According to r2SCAN+U, LiCr2Mo3O12 [P2_1/c, no. 14] has a largest atomic moment of 2.47 μB, a magnetisation of 0.00 T and a lead of parallel spins over the best other order of -9 meV per magnetic atom.

At the HSE06 with independent particles, at long wavelengths level, Ca2SnSe4 [Cmmm, no. 65] (wavelength: 589) shows a long-wave refractive index by independent particles on HSE06's bands of 2.45 and a long-wave birefringence by independent particles on HSE06's bands of 0.124.

According to r2SCAN+rVV10, HgCd2Se2S [Cmc2_1, no. 36] has a volume of 27 Å³ per atom.

At the PBEsol+DMFT at 600 K with J = 0.6 eV and a fixed double counting, paramagnetic level, L12 CoNi3 [Pm-3m, no. 221] (j: 0.6, double counting: fixed, bands: pbesol, kelvin: 600) shows a paramagnet's gap by DMFT of 0.0 eV, a mass enhancement by DMFT of 2.02, an electronic heat capacity coefficient γ by DMFT, per formula unit of 64.3 mJ/(mol K²), a paramagnet's largest lasting local moment along one axis by DMFT of 0.92 μB and a largest instantaneous local moment along one axis by DMFT of 1.59 μB.

According to r²SCAN, the (100) surface of RaHfO3 [Pm-3m] has a surface energy of 1.2 J/m².

According to HSE06, Ba2Sr(AsO4)2 [R-3m, no. 166] has a computed band gap of 6.3 eV.

At the r²SCAN level, Hf3Al4C6 [R-3m] shows a net moment of 0.0 μB per atom.

At the r²SCAN level, the (103) surface of Ho2O2Te [I4/mmm] shows a surface energy of 0.8 J/m².